First-principles data

With PBEsol on HSE06 geometries, we obtain for the vacancy-hydrogen pair (V_O–H_i) in α-quartz SiO2 (P3221) (charge 0, spin 1/2, about C1 symmetry, nucleus: H with 1 Si at 1.45 Å, part of the defect, 2.79 Å from the atom with the most spin) (remark: this charge is never the stable one) an isotropic ¹H hyperfine coupling a of 1.63 MHz, an axial ¹H hyperfine coupling b (A∥ = a + 2b) of 1.51 MHz and a net spin on the atom (in its Voronoi cell) of 0.002 electrons.